First-principles data

Task: estimate the TASK result for Ag2LiScCl6 in Fm-3m (external pressure of 6 GPa).
Answer: theoretical smallest direct gap 3.732 eV

Q: What does DFT-PBE give for a sheet of GeBi2Te4?
A: The ionization energy is 5.2 eV.

Q: What does PET-OMat-S (machine-learned potential) give for Mg2LaNi9 in R-3m ((0001) in-plane biaxial strain of +0.5%)?
A: The energy relative to the unstrained cell is 0.490 meV/atom and the mean in-plane stress, positive in tension is 1.141 GPa.

Task: estimate the DFT (r2SCAN) result for LaGd3O6 in Pm (remark: doubtful).
Answer: hole mass (harmonic mean over directions) 1.236 m_e